DFT results

According to HSE06, monoclinic MgCaSrS3 in C2/c, No. 15 has a ⟨d_NN⟩ (S site, 6-fold coordination) of 2.838 Å.
According to r2SCAN, Na2SnZrS4 in P2/m has a ⟨d_NN⟩ (S site, 6-fold coordination) of 2.809 Å.
At the PBEsol level, monoclinic CaGeS2 in Pm, No. 6 shows a ⟨d_NN⟩ (S site, 6-fold coordination) of 2.788 Å.
At the r2SCAN level, Sr4GeSI2 in P2/m shows a ⟨d_NN⟩ (S site, 6-fold coordination) of 3.086 Å.